DFT results

formula  system  functional  remark  infrared intensity per cell, sum of the two in-plane polarizations [km/mol]
Q³ α-cristobalite SiO2(101) surface (4.9 SiOH nm⁻²)  band of the Si-O stretch of OH bonded to Si (mixed with the motion of the slab's own bonds; bend of OH bonded to Si; the higher in wavenumber of 2 such; 4 modes per cell) at the reacting site before the step Ga-O-H* + HfCl4 → Ga-O-HfCl3* + HCl (earlier: GaMe3 binds at O-H and loses Me as CH4, then H2O replaces the grafted group's Me with OH, releasing CH4 (twice)), 1.6 nm² cell  DFT (PBEsol)  not checked against measurements; another conformer than in r2SCAN+rVV10; rough, from few k-points  360